1. the gas-phase reaction SnH3(SiMe3) → SnH3 + SiMe3: CCSD(T)//PBE0-D3(BJ) bond dissociation enthalpy (BDE) at 298 K 288.3 kJ mol⁻¹
2. 3C-SiC (F-43m), Au migration by the interstitial mechanism, path: the lowest for long-range travel, charge +1: GGA-PBEsol (remark: not checked against measurements) activation energy for migration 1.61 eV, activation volume for migration (positive when the barrier increases with pressure) 1.6 Å³, strain derivative of the migration barrier for biaxial strain in the (001) plane (tensile positive), minimum over orientations -56 meV/%, dE_m/dε for in-plane biaxial strain, (001) plane (ε > 0 in tension, max. over orientations) -16 meV/%, minimum strain derivative of the migration barrier over orientations, uniaxial stress along [110] (tensile strain positive) -143 meV/%, (∂E$_m$/∂ε)_max over orientations, uniaxial stress along [110], tension positive 84 meV/%
3. the gas-phase dissociative ionization e⁻ + SrCp2 → SrCp + Cp⁺ + 2 e⁻: PBE0-D3(BJ)//ωB97X-D3(BJ) (remark: not checked against measurements) thermochemical reaction threshold ΔE(0 K) 11.95 eV
4. amorphous indium gallium zinc oxide (In:Ga:Zn = 4:1:1 in atomic ratio) with interstitial hydrogen, 174-atom supercell, sample 5: DD-PBE0 + transition-state theory with r²SCAN prefactors (remark: a learned potential made the glass; the activation energy is too high, to judge by measurements) activation energy for defect diffusion (charge +1, 100–400 °C) 1.29 eV, log10 D$_0$ (cm²/s), q = +1, 100–400 °C -2.3
5. α-cristobalite SiO$_2$(101) at a surface chlorine coverage of 4.9 nm⁻², surface Cl atom (bonded to Si; 0.4 Å below the surface's top heavy atom; one of 4 alike): HSE06 ΔSCF on r²SCAN+rVV10 geometries (remark: its lab check passed, but had no case like this) E$_B$(Cl 2p3/2) (E$_{vac}$ = 0, calibrated to one experimental line) 205.95 eV
6. the reaction PhEt* → cyclo[C(CHCH3)CHCHCHCHCH]* + H* on Mo(111), PhEt: ethylbenzene: rev-vdW-DF2 (remark: this method missed its lab check) forward barrier E$_a$,fwd, referenced to the adsorbed reactant 0.26 eV, transition-state energy referenced to the vapor-phase reactant -1.78 eV
7. reaction Ir(CH2CHCHCH2)(Cp)* → Ir(cyclo[CCHCHCHCH])(CH2CHCHCH2)* + H* on Ir(111): r²SCAN+rVV10//rev-vdW-DF2 (remark: the same calculation in rev-vdW-DF2 missed its lab check) forward barrier E$_a$,fwd, referenced to the adsorbed reactant 0.37 eV, transition-state energy referenced to the vapor-phase reactant -0.97 eV
8. monoclinic hafnium(IV) oxide, vacancy–H defect pair ($\mathrm{V_{O}}$–$\mathrm{H_{i}}$), lowest-energy configuration for each charge state: r²SCAN (remark: not checked against measurements) double acceptor level (-/2-) above E$_v$ 4.58 eV, rate of change with pressure of E$_T$ − E$_V$ for the (-1/-2) level 14 meV/GPa, pressure coefficient of the depth of the (-1/-2) charge transition level below the conduction band edge -9 meV/GPa
9. zinc blende boron monoarsenide, B-site vacancy ($\mathrm{V_{B}}$), spin-polarized, total moment 1 μB at charge state -2 and 0 μB at charge state -3: HISS (remark: such values missed their lab check) reorganisation energy λ for q = -2, starting at the q = -3 equilibrium geometry 0.14 eV, HR factor, q = -2, starting at the q = -3 geometry 5.3, effective phonon energy ħΩ in charge state -2, along the -2/-3 configuration coordinate 26 meV, reorganisation energy λ for q = -3, starting at the q = -2 equilibrium geometry 0.13 eV, HR factor, q = -3, starting at the q = -2 geometry 5.1, effective phonon energy ħΩ in charge state -3, along the -2/-3 configuration coordinate 26 meV
10. koutekite (Cu$_5$As$_2$), r2SCAN cell and atomic positions, with b > a > c: LAK + Boltzmann transport with a constant mean free path (remark: not checked against measurements) orbital magnetoresistance with the field perpendicular to the current (three-axis average, field × mean free path = 100 T nm) 2.6 %, orbital magnetoresistance with the field perpendicular to the current (three-axis average, field × mean free path = 1000 T nm) 64 %, longitudinal Lorentz-force magnetoresistance Δρ/ρ$_0$ (three-axis mean, B × mean free path = 100 T nm) 1.9 %, longitudinal Lorentz-force magnetoresistance Δρ/ρ$_0$ (three-axis mean, B × mean free path = 1000 T nm) 38 %
11. reaction SiH* → H* + Si* on Si-terminated ZrSi2(021) (axes c < a < b): harmonic transition-state theory on r²SCAN+rVV10//rev-vdW-DF2 (remark: the same calculation in rev-vdW-DF2 missed its lab check on barriers) 200 °C forward rate constant, log10(k/s⁻¹) 6.9, 300 °C forward rate constant, log10(k/s⁻¹) 7.9, 400 °C forward rate constant, log10(k/s⁻¹) 8.7, log10(k$_{rev}$/s⁻¹) at 300 °C, per site at unit coverages 6.0
12. amorphous InGaZnO$_4$ with a low mass density of 5.24 g cm⁻³, Ga atom (bonded to 4 O at 1.82 to 1.86 Å), defect-free, melt-quenched sample 4: LAK on r²SCAN geometries (remark: such values missed their lab check; a learned potential made the glass) ⁷¹Ga NMR quadrupolar coupling parameter C_Q 16.8 MHz
13. gas-phase reaction SiHCl$_3$ + H$_2$O$_2$ → SiCl$_3$OOH + H$_2$: ωB97X-D3(BJ) singlet TS entropy relative to isolated reactants (T = 298 K, p = 1 bar) -161.0 J/(mol K), ΔZPE‡ (singlet, relative to separated reactants) -7.2 kJ mol⁻¹
14. bare, unpassivated NiSi(010) (space group No. 62, Pnma setting, b shortest), Si atom (in CH3Cl2Si; bonded to C and 2 Cl, and to Si of the surface) of reacted SiMeCl3 (split into CH3Cl2Si (on Ni and Si) and Cl (on Si)), at a coverage of 0.89/nm²: r²SCAN on r²SCAN+rVV10 geometries (remark: the thin slab distorts; the surface is metastable, as it has a lower form; other products may be lower) Q$_{Bader}$ of Si (ground state) 1.84 e, Bader charge of Si with the core hole (hole charge included) 1.08 e, adsorbate Bader electron gain in the core-hole state (overstates charge transfer) 0.86
15. initially bare Si(111), with adatoms and rest atoms (2×2), after adsorbing 7.8 H per nm², removal of one surface atom as SiH(g), 1.53 nm² cell: r²SCAN+rVV10 (remark: not checked against measurements; a rebuilt layer, which a real surface needn't reach; an upper bound) E$_{rem}$, lowest value among the sites found, any ligands sourced from the surface 5.72 eV
16. Ti substituting for Mo at the (112)[1-10] symmetric tilt grain boundary in C11b MoSi2, 1.22 solute atoms per nm²: GGA-PBEsol (remark: not checked against measurements) minimum E$_{seg}$ with respect to an equivalent bulk MoSi$_2$ site (negative if bound) -0.86 eV
17. YAgSi (#189), structure optimized with r2SCAN: LAK (ρ₀λ)_a, constant mean free path 168 ×10⁻¹⁶ Ω m², (ρ₀λ)_c, constant mean free path 60.8 ×10⁻¹⁶ Ω m², ratio λ/⟨σ⟩ of mean free path to direction-averaged conductivity (constant λ) 106 ×10⁻¹⁶ Ω m²
18. t-phase ZrO$_2$ (P42/nmc) doped with 12.5% Y (cation-site basis) and 6.25% F (anion-site basis), zero pressure, one Zr$_{28}$Y$_4$O$_{60}$F$_4$ SQS: r²SCAN+rVV10 (remark: this method missed its lab check) energy above the polar orthorhombic phase (Pca2_1) 9.9 meV per formula unit
19. clean Rh(111), surface Rh atom (bonded to H and 9 Rh; level with the adsorbate-free surface's top heavy atom; one of 3 alike) beside reacted HCl (split into Cl (on Rh) and H (on Rh)), at a coverage of 1.01/nm²: r²SCAN ΔSCF on r²SCAN+rVV10 geometries (remark: other products may be lower) Fermi-referenced Rh 3d5/2 XPS binding energy calibrated to a single measured peak 306.80 eV, E$_B$(Rh 3d5/2) − E$_B$(substrate Rh 3d5/2) -0.42 eV, Rh 3d5/2 core-level shift excluding final-state screening, relative to the same line of the substrate -0.46 eV, core-hole screening contribution to the Rh 3d5/2 BE shift relative to the substrate signal 0.04 eV
20. reaction Al(C2H5)3(g) + Co(CO)3(NO)(g) → CoAl(s) + 3 C2H4(g) + 3 CO(g) + 3/2 H2(g) + NO(g): RPBE//rev-vdW-DF2 (remark: this method missed its lab check, putting depositions too far uphill) ΔE$_{rxn}$ (electronic) 4.72 eV, reaction free energy ΔG(T = 200 °C, p$_i$ = 1 bar for each gas) 0.04 eV, reaction free energy ΔG(T = 300 °C, p$_i$ = 1 bar for each gas) -0.81 eV, reaction free energy ΔG(T = 400 °C, p$_i$ = 1 bar for each gas) -1.65 eV
21. In-doped ZnO (P63mc, 6.25% of Zn sites substituted, 2.6×10²¹ cm⁻³), neutral dopants in a periodic supercell, undoped r2SCAN lattice parameters, without SOC: r²SCAN (remark: not checked against measurements) free electrons per dopant 1
22. solid Co(C8H17N4)2 (C8H17N4 has SMILES CN(C)N=CC=N[N-]C(C)(C)C), molecular crystal, space group P-1, 2 formula units per primitive cell: r²SCAN+rVV10//rev-vdW-DF2 (remark: the same calculation in rev-vdW-DF2 missed its lab check on differences between like compounds) energy of sublimation in the static-lattice approximation 144.7 kJ mol⁻¹, estimated sublimation enthalpy ΔH$_{sub}$ at 298 K (static ΔE$_{sub}$ − 2RT) 139.8 kJ mol⁻¹
23. free-standing (110) slab of monoclinic (P21/c) Hf$_{0.5}$Zr$_{0.5}$O$_2$ with 8 cation layers, Hf and Zr on alternating planes, each surface covered with 2 H$_2$O per 38 Å² cell: r²SCAN+rVV10 (remark: the same calculation in HSE06 missed its lab check; sensitive to the arrangement of H; the k-mesh can miss a band edge) ionisation potential from the bulk valence band maximum averaged over the two faces 5.80 eV
24. gas-phase dissociative ionization e⁻ + SnCl4(NCMe) → SnCl4⁺ + MeCN + 2 e⁻, NCMe: acetonitrile: ωB97M-V//ωB97X-D3(BJ) (remark: not checked against measurements) thermochemical reaction threshold ΔE(0 K) 11.56 eV
25. gas-phase reaction TaF4Cl → TaF3Cl + F: a collision-limit estimate on ωB97M(2)//PBE0-D3(BJ) (remark: not checked against measurements) log10 of an upper bound on the high-pressure rate constant in s⁻¹ at 200 °C -44.6, log10 of an upper bound on the high-pressure rate constant in s⁻¹ at 300 °C -33.7, log10 of an upper bound on the high-pressure rate constant in s⁻¹ at 400 °C -26.0
26. tetrakis(dimethylamido)hafnium(IV) on the bare (110) face of tungsten, non-dissociative adsorption, θ = 0.88 nm⁻²: rev-vdW-DF2 (remark: at best metastable, as a reacted form is lower in r2SCAN+rVV10) minimum N-W distance between adsorbate N and surface W 2.31 angstrom
27. the second transition state in the aqueous oxidation of the Si-Si bond of Si(SiH3)2F-SiH3 (a cluster model of silicon) by peracetic acid, 3 further explicit waters, etchant at 1 mol/L, multistep oxidation; at this point: Si-O forms, Si-Si breaks, O-O breaks and 2 H transfers: B3LYP-D4/C-PCM interatomic distance r(Si-Si) for the bond to the departing group 2.451 angstrom, imaginary frequency (absolute value) 497 1/cm
28. tetragonal barium metatitanate (#99), substitutional In impurity at the Ba site ($\mathrm{In_{Ba}}$), μ$_i$ = μ$_i$(pure element) for every species: HSE (remark: the perfect host is probably unstable at 0 K; not checked against measurements) formation energy with the Fermi level at midgap 4.52 eV, stable charge state q at midgap E$_F$ 1 e, E$_f$(q = +1, E$_F$ = E$_{VBM}$) 2.83 eV, E$_f$(q = 0, E$_F$ = E$_{VBM}$) 5.31 eV, E$_f$(q = -1, E$_F$ = E$_{VBM}$) 8.03 eV
29. GeAsSe (Pnna), interstitial Ni, with the pure elements as reservoirs: rev-vdW-DF2 with HSE06 band edges (remark: a lower state may be missing; not checked against measurements) formation energy with the Fermi level at midgap 0.66 eV, stable charge state q at midgap E$_F$ 0.00 e
30. uncharged aqueous species [RuO$_3$(OH)(H$_2$O)], trigonal bipyramidal, doublet: ωB97M-V/SMD//B3LYP-D4 with no outer waters Wiberg bond order, Ru–oxo (minimum) 1.30, largest Wiberg index of the Ru–oxido bonds 1.39, Wiberg bond order of the Ru–hydroxide bond 0.68, Ru–O(H2O) WBI 0.17
31. Hf (P63/mmc), dissolved Co: PBEsol on r²SCAN geometries (remark: the same calculation in r2SCAN missed its lab check; this route is in doubt) activation energy for interstitial diffusion at equilibrium, referenced to the most stable site 0.52 eV
32. the gas-phase ion-pair formation e⁻ + IrF(NH2) → Ir(NH2)⁺ + F⁻ + e⁻: B2GP-PLYP-D3(BJ)//ωB97X-D3(BJ) (remark: not checked against measurements; a ground state's spin is unsure; spin-contaminated) thermochemical reaction threshold ΔE(0 K) 9.35 eV